Computed values

SrCu₁₂ [C2/m, #12], neutral copper self-interstitial (Cuᵢ), 26 atoms per supercell | BEEF-vdW | density of states N(E) averaged over approximately E_F ± 0.4 eV: 0.314 states/eV per atom